Computed values

We ran DFT-r2SCAN on ZnCa2AsP (Cmc2_1) and found that its electrons per atom (filled shells, Zn 3d) is 10, its band centre from the valence band top (filled shells, Zn 3d) is -7.20 eV, its electrons per atom (filled shells, As 4s) is 1.8, its band centre from the valence band top (filled shells, As 4s) is -10.27 eV, its electrons per atom (filled shells, As 4p) is 4.9 and its band centre from the valence band top (filled shells, As 4p) is -1.92 eV.

We ran r2SCAN+rVV10 on In3CsCl8 (P-3m1) and found that its electrons per atom (filled shells, Cs 5p) is 6.0, its band centre from the valence band top (filled shells, Cs 5p) is -6.65 eV, its electrons per atom (filled shells, In 5s) is 1.2, its band centre from the valence band top (filled shells, In 5s) is -3.59 eV, its electrons per atom (filled shells, In 5p) is 1.1 and its electrons per atom (filled shells, Cl 3p) is 5.5.